## HfZrTiPd2Ni2As4 [Pm], Sb replacing As (SbAs) (8-fold site), site fraction 1/16
r²SCAN results
calculated E_LUMO − E_HOMO: 0.000 eV

## Mn2Co3Ni3 [P4mm], neutral Ni-on-Co antisite (NiCo) (next to 4 Co, 4 Mn and 4 Ni), 32 atoms/cell
r²SCAN results
mean radial shift ⟨Δr⟩ of the defect's first neighbours (negative if inward): -0.011 angstrom
largest host-atom relaxation distance: 0.032 angstrom

## HfPd2Cu, (100) slab, ~8 Å slab cut parallel to {110} of the tetragonal parent structure, with Ni occupying the outermost Cu sites
vdW-DF3-opt2 results
calculated energy band gap: 0.00 eV

## La3FeGa3Ge2 [P31m], neutral Ga-on-Ge antisite (GaGe), 27 atoms/cell
HSE12s results
density of states within about 0.4 eV of the Fermi energy: 0.441 states/eV per atom

## Sc6AlN7 [R-3], C substituting for N (next to 6 Sc), 1 in 14
DFT-LDA results
remark: doubtful: it includes the strain energy of another functional's geometry
substitution energy E_sub: 4.76 eV

## Y3PSb2 [C2/m]
GGA-PBEsol results
mean atomic volume: 26.2 A^3/atom

## IrNi [Pmmn]
r²SCAN results
mean atomic volume: 12.6 A^3/atom

## SrLaAu3(001) surface [Cmcm], 4.6-Å-thick slab
r²SCAN results
work function: 3.46 eV

## ZrNi5Zn7 [C2], neutral Zn vacancy (VZn) (next to 5 Ni, 8 Zn and 1 Zr), supercell size: 26 atoms, reference: pure elements
SevenNet-l3i5 (machine-learned potential) results
formation energy E_f: 1.36 eV

## GeBiGaTe4 [R3m]
rev-vdW-DF2 results
calculated energy band gap: 0.00 eV

## MgHg2ZnS4(11-20) surface [R3m], 6.0-Å-thick slab
HSE results
surface energy: 0.36 J m⁻²

## Co4V2Si3Ge [Amm2]
GGA-PBEsol results
remark: doubtful
mean atomic volume: 12.4 A^3/atom